Crystal  Case  Method  Remark  Result
ZrO₂:Se in the polar Pca21 orthorhombic phase, 3.12% anion-site substitution  uniform P → −P switching, polar ↔ spacer layer conversion, unstressed Zr₃₂O₆₂Se₂ cell  r2SCAN+rVV10  not checked against measurements  switching barrier Eb 91.2 meV per formula unit; ΔE between final and initial polarization states, E_final − E_initial, with dopants kept on their original sites 46.3 meV per formula unit; half of the polarisation reversal 2P_s along the c-axis 57.9 μC/cm2
polar orthorhombic (Pca21) ZrO₂ with Pr on 6.25% of the cation sites and compensating vacancies on 1.56% of the O sites  at zero stress, one Zr₃₀Pr₂O₆₃ SQS realization, spatially uniform switching, roles of polar and spacer layers exchanged  DFT-r2SCAN  not checked against measurements  switching barrier Eb 33.7 meV per formula unit; ΔE between final and initial polarization states, E_final − E_initial, with dopants kept on their original sites 22.0 meV per formula unit; half of the polarisation reversal 2P_s along the c-axis 43.5 μC/cm2
polar orthorhombic (Pca21) ZrO₂ with Ga on 6.25% of the cation sites and compensating vacancies on 1.56% of the O sites  (001) film, equibiaxial strain 0%, one SQS realization (Zr₃₀Ga₂O₆₃), lowest unconstrained path found for polarization switching in 32 f.u.  DFT-PBEsol  not checked against measurements  switching barrier Eb 22.7 meV per formula unit
polar orthorhombic (Pca21) ZrO2 with Al on 6.25% of the cation sites and Ta on 6.25% of the cation sites  (001) film at 0% biaxial strain, one quasi-random Zr28Al2Ta2O64 cell, uniform polarization reversal with oxygen crossing the cation planes, through Pbcm  DFT-PBEsol  not checked against measurements  switching barrier Eb 135.5 meV per formula unit; ΔE between final and initial polarization states, E_final − E_initial, with dopants kept on their original sites 2.4 meV per formula unit; half of the polarisation reversal 2P_s along the c-axis 74.2 μC/cm2
polar orthorhombic (Pca21) HfO2 with La on 6.25% of the cation sites and compensating vacancies on 1.56% of the O sites  (001) film at -3% biaxial strain, one quasi-random Hf30La2O63 cell, lowest unconstrained path found for polarization reversal in 32 formula units  DFT (LDA)  not checked against measurements; the path passes a structure below both polar states  switching barrier Eb 26.1 meV per formula unit
polar orthorhombic (Pca21) ZrO2  (011) film at +3% biaxial strain, uniform polarization reversal with oxygen crossing the cation planes, through Pbcm  DFT-r2SCAN  not checked against measurements  switching barrier Eb 147.8 meV per formula unit; half of the polarisation reversal 2P_s along the c-axis 75.8 μC/cm2
polar orthorhombic (Pca21) ZrO₂ with La on 3.12% of the cation sites and H on 1.56% of the anion sites  unstressed, one Zr₃₁LaO₆₃H SQS, +P to −P along the lowest unconstrained path located, 32 f.u. switched  r2SCAN+rVV10  not checked against measurements; its saddle is one of uniform reversal  switching barrier Eb 42.4 meV per formula unit
Al₀.₇₅Sc₀.₂₅N (wurtzite), Hf content 6.25% of cation sites, compensating cation vacancies 2.08% of cation sites  (0001) film, equibiaxial strain 0%, one SQS realization (Al₃₂Sc₁₂Hf₃N₄₈), lowest unconstrained path found for polarization switching in 48 f.u.  r2SCAN+rVV10  not checked against measurements  switching barrier Eb 57.3 meV per formula unit
polar orthorhombic (Pca21) HfO₂ with Sc on 6.25% of the cation sites and compensating vacancies on 1.56% of the O sites  (111)-oriented film at -2% epitaxial strain, biaxial, one Hf₃₀Sc₂O₆₃ special quasirandom structure, uniform switching in which polar layers become spacers and vice versa  DFT (LDA)  not checked against measurements  switching barrier Eb 61.4 meV per formula unit; ΔE between final and initial polarization states, E_final − E_initial, with dopants kept on their original sites 18.0 meV per formula unit; half of the polarisation reversal 2P_s along the c-axis 57.5 μC/cm2
polar orthorhombic (Pca21) HfO2 with Lu on 6.25% of the cation sites and compensating vacancies on 1.56% of the O sites  (111) film at -2% biaxial strain, one quasi-random Hf30Lu2O63 cell, lowest unconstrained path found for polarization reversal in 32 formula units  DFT (LDA)  not checked against measurements  switching barrier Eb 39.0 meV per formula unit
wurtzite AlN with Ca on 16.7% of the cation sites and Zr on 16.7% of the cation sites  (0001) film at -2% biaxial strain, one quasi-random Al32Ca8Zr8N48 cell, lowest unconstrained path found for polarization reversal in 48 formula units  DFT-PBEsol  not checked against measurements  switching barrier Eb 35.8 meV per formula unit
cerium-doped HfO₂ in the polar Pca2_1 phase, Ce on 12.5% of cation sites  (111) layer under equibiaxial strain of +2%, one Hf₂₈Ce₄O₆₄ special quasi-random cell, domain-wall-free polarization reversal through the tetragonal phase  HSE06 on r2SCAN+rVV10 geometries  not checked against measurements  switching barrier Eb 44.1 meV per formula unit
polar orthorhombic (Pca21) Hf0.5Zr0.5O2 with Sr on 3.12% of the cation sites and compensating vacancies on 1.56% of the O sites  (111) film at 0% biaxial strain, one quasi-random Zr16Hf15SrO63 cell, lowest unconstrained path found for polarization reversal in 32 formula units  DFT-r2SCAN  not checked against measurements  switching barrier Eb 46.9 meV per formula unit
wurtzite-structure GaN containing 8.33 at.% magnesium and 4.17 at.% tantalum relative to total cations  zero external stress, single Ga₄₂Mg₄Ta₂N₄₈ SQS cell, concerted ferroelectric switching via layered hexagonal geometry  HSE06 on r2SCAN+rVV10 geometries  not checked against measurements  switching barrier Eb 393.5 meV per formula unit
wurtzite-structure Al₀.₆₇Sc₀.₃₃N containing 4.17 at.% magnesium and 4.17 at.% silicon relative to total cations  unstressed, one Al₂₈Sc₁₆Si₂Mg₂N₄₈ SQS, +P to −P along the lowest unconstrained path located, 48 f.u. switched  HSE06 on r2SCAN+rVV10 geometries  not checked against measurements  switching barrier Eb 59.7 meV per formula unit
polar orthorhombic (Pca21) ZrO₂ with Nd on 6.25% of the cation sites and compensating vacancies on 1.56% of the O sites  (001) thin film, in-plane biaxial strain -2%, one Zr₃₀Nd₂O₆₃ quasirandom supercell, homogeneous ferroelectric switching along the Pbcm path in which O²⁻ penetrates the cation planes  DFT-r2SCAN  not checked against measurements  switching barrier Eb 123.8 meV per formula unit; ΔE between final and initial polarization states, E_final − E_initial, with dopants kept on their original sites 3.9 meV per formula unit; half of the polarisation reversal 2P_s along the c-axis 65.4 μC/cm2
titanium-doped ZrO₂ in the polar Pca2_1 phase, Ti on 12.5% of cation sites  (111) thin film, in-plane biaxial strain 0%, one Zr₂₈Ti₄O₆₄ quasirandom supercell, homogeneous ferroelectric switching along the Pbcm path in which O²⁻ penetrates the cation planes  r2SCAN+rVV10  not checked against measurements  switching barrier Eb 105.7 meV per formula unit; ΔE between final and initial polarization states, E_final − E_initial, with dopants kept on their original sites 0.1 meV per formula unit; half of the polarisation reversal 2P_s along the c-axis 70.9 μC/cm2; out-of-plane spontaneous polarisation 41.3 μC/cm2
wurtzite-structure AlN containing 8.33 at.% magnesium and 4.17 at.% vanadium relative to total cations  unstressed, one Al₄₂Mg₄V₂N₄₈ SQS, +P to −P along the lowest unconstrained path located, 48 f.u. switched  r2SCAN+rVV10  not checked against measurements  switching barrier Eb 84.2 meV per formula unit
polar o-HfO₂ co-doped on the cation sublattice with Ca (3.12%) and Ta (6.25%)  unstressed, one Hf₂₉Ta₂CaO₆₄ SQS, +P to −P along the lowest unconstrained path located, 32 f.u. switched  DFT-PBEsol  not checked against measurements  switching barrier Eb 56.2 meV per formula unit
polar orthorhombic (Pca21) Hf0.5Zr0.5O2 with Se on 1.56% of the anion sites  stress-free, one quasi-random Hf16Zr16O63Se cell, uniform polarization reversal with oxygen crossing the cation planes, through Pbcm  DFT (LDA)  not checked against measurements  switching barrier Eb 127.9 meV per formula unit; ΔE between final and initial polarization states, E_final − E_initial, with dopants kept on their original sites 0.5 meV per formula unit; half of the polarisation reversal 2P_s along the c-axis 65.2 μC/cm2
wurtzite-structure AlN containing 8.33 at.% lithium and 16.7 at.% silicon relative to total cations  unstressed, one Al₃₆Si₈Li₄N₄₈ SQS, +P to −P along the lowest unconstrained path located, 48 f.u. switched  HSE06 on r2SCAN+rVV10 geometries  not checked against measurements  switching barrier Eb 89.5 meV per formula unit
wz-AlN containing Mg and Hf at overall cation-site fractions of 25% and 25%, with both dopants limited to every other (0001) cation layer  stress-free Al₂₄Mg₁₂Hf₁₂N₄₈ supercell, coherent polarization reversal via the layered hexagonal structure  DFT-PBEsol  not checked against measurements  switching barrier Eb 33.1 meV per formula unit; ΔE between final and initial polarization states, E_final − E_initial, with dopants kept on their original sites 0.0 meV per formula unit; half of the polarisation reversal 2P_s along the c-axis 111.2 μC/cm2
polar orthorhombic (Pca21) HfO2 with Ti on 12.5% of the cation sites  (111) film at -2% biaxial strain, one quasi-random Hf28Ti4O64 cell, uniform polarization reversal through the tetragonal structure  DFT (LDA)  not checked against measurements; the tetragonal structure is distorted  switching barrier Eb 58.5 meV per formula unit; ΔE between final and initial polarization states, E_final − E_initial, with dopants kept on their original sites -2.5 meV per formula unit; half of the polarisation reversal 2P_s along the c-axis 62.9 μC/cm2
polar orthorhombic (Pca21) HfO2 with Li on 6.25% of the cation sites and compensating vacancies on 4.69% of the O sites  stress-free, one quasi-random Hf30Li2O61 cell, uniform polarization reversal with oxygen crossing the cation planes, through Pbcm  r2SCAN+rVV10  not checked against measurements  switching barrier Eb 175.9 meV per formula unit; ΔE between final and initial polarization states, E_final − E_initial, with dopants kept on their original sites 24.5 meV per formula unit; half of the polarisation reversal 2P_s along the c-axis 69.7 μC/cm2